PdIrHf₂ (C2/m) / r²SCAN / CIE 1976 lightness: 76 / CIELAB a*: -1 / CIELAB b*: 4 / CIELAB chroma C*: 4
In₇Zn (Fm3̄m) / r²SCAN / CIE 1976 lightness: 96 / CIELAB a*: 0.00 / CIELAB b*: 0.00 / CIELAB chroma C*: 0.00
PtMg₂Sc (Cmcm) / r²SCAN / CIE 1976 lightness: 80 / CIELAB a*: 0.00 / CIELAB b*: 6 / CIELAB chroma C*: 6
Ti4InC2Sb (P-6m2) / r²SCAN / CIE 1976 lightness: 76 / CIELAB a*: 2 / CIELAB b*: 10 / CIELAB chroma C*: 10
Ru₃HfSc₂ (P3̄m1) / r²SCAN / CIE 1976 lightness: 73 / CIELAB a*: -5 / CIELAB b*: 3 / CIELAB chroma C*: 6
Al₃La₂Li (R3̄m) / r²SCAN / CIE 1976 lightness: 84 / CIELAB a*: -3 / CIELAB b*: 1 / CIELAB chroma C*: 3
PtRhTa₂ (P4/mmm) / r²SCAN / CIE 1976 lightness: 82 / CIELAB a*: -4 / CIELAB b*: 3 / CIELAB chroma C*: 5
Co₃Zr₂Y (P4/mmm) / r²SCAN / CIE 1976 lightness: 75 / CIELAB a*: 0.00 / CIELAB b*: -3 / CIELAB chroma C*: 3
TiTa2Mo6 (P-31m) / r²SCAN / CIE 1976 lightness: 80 / CIELAB a*: 2 / CIELAB b*: -1 / CIELAB chroma C*: 2
Ir₅HfSc₂B₂ (P4/mbm) / r²SCAN / CIE 1976 lightness: 74 / CIELAB a*: 2 / CIELAB b*: 1 / CIELAB chroma C*: 2
Zn₂Au₄La₃ (Amm2) / r²SCAN / CIE 1976 lightness: 81 / CIELAB a*: 0.00 / CIELAB b*: 13 / CIELAB chroma C*: 13
Fe₅Y₂C₄ (Fmmm) / r²SCAN / CIE 1976 lightness: 76 / CIELAB a*: 0.00 / CIELAB b*: 0.00 / CIELAB chroma C*: 0.00
Al₂Zn₉Ca₃ (Immm) / r²SCAN / CIE 1976 lightness: 85 / CIELAB a*: 2 / CIELAB b*: 0.00 / CIELAB chroma C*: 2
Sn₃Mg₄Ba (P4/mmm) / r²SCAN / CIE 1976 lightness: 79 / CIELAB a*: -2 / CIELAB b*: -5 / CIELAB chroma C*: 5
Ir₂Y₂Ge (C2/c) / r²SCAN / CIE 1976 lightness: 72 / CIELAB a*: 2 / CIELAB b*: 2 / CIELAB chroma C*: 3
IrYb₂Ge₂ (C2/m) / r²SCAN / CIE 1976 lightness: 72 / CIELAB a*: 4 / CIELAB b*: 2 / CIELAB chroma C*: 4
Ca2LaAg2Sn2 (R-3m) / r²SCAN / CIE 1976 lightness: 77 / CIELAB a*: -8 / CIELAB b*: 8 / CIELAB chroma C*: 11
Sr2CoAuN (P4/mmm) / r²SCAN / CIE 1976 lightness: 67 / CIELAB a*: -5 / CIELAB b*: -2 / CIELAB chroma C*: 5
RhNi₂CoSc₄ (R3̄m) / r²SCAN / CIE 1976 lightness: 70 / CIELAB a*: 4 / CIELAB b*: 4 / CIELAB chroma C*: 6
Al₅WTi₆ (Cmmm) / r²SCAN / CIE 1976 lightness: 79 / CIELAB a*: 0.00 / CIELAB b*: 2 / CIELAB chroma C*: 2
Al₄GaNi₅ (P4/mmm) / r²SCAN / CIE 1976 lightness: 67 / CIELAB a*: -3 / CIELAB b*: -12 / CIELAB chroma C*: 13
Co₂CaCP (Cmcm) / r²SCAN / CIE 1976 lightness: 75 / CIELAB a*: 3 / CIELAB b*: -3 / CIELAB chroma C*: 4
Bi₂SnRh₇Te₂ (C2/m) / r²SCAN / CIE 1976 lightness: 83 / CIELAB a*: 1 / CIELAB b*: 1 / CIELAB chroma C*: 2
PdRuScY (F4̄3m) / r²SCAN / CIE 1976 lightness: 75 / CIELAB a*: 6 / CIELAB b*: 6 / CIELAB chroma C*: 8